First-principles data

With DFT-r2SCAN, we obtain for a (100)-oriented fcc Cu surface a surface energy σ of 1.76 J/m². As measured, the (100) surface of Cu (Fm-3m) has a surface energy of 1.7 J/m² (single crystal, (100) face, 300 K). Calculations on the (100) facet of bismuth magnesium platinum oxide Bi16Mg7PtO48 (Fmmm) with DFT-r2SCAN yield a surface energy σ of 1.02 J/m². Calculations on the (001) facet of titanium vanadium carbide Ti2V3C4 (C2/m) with DFT-r2SCAN yield a surface energy σ of 2.38 J/m². With DFT-r2SCAN, we obtain for the (100) facet of calcium tin oxide Ca3Sn2O7 (Cmc21) a surface energy σ of 0.96 J/m². With r2SCAN+rVV10, we obtain for a (013)-oriented intermetallic ZrTiPd surface (Amm2) a surface energy σ of 2.03 J/m². Calculations on a (01-12)-oriented intermetallic YMgCu10 surface (R3m) with DFT-r2SCAN yield a surface energy σ of 1.43 J/m². With DFT-r2SCAN, we obtain for the (102) surface of Ga2GeSe (I-42d) a surface energy σ of 0.68 J/m². With DFT-r2SCAN, we obtain for the (321) surface of Tl2HgSiTe4 (I-42m) a surface energy σ of 0.22 J/m².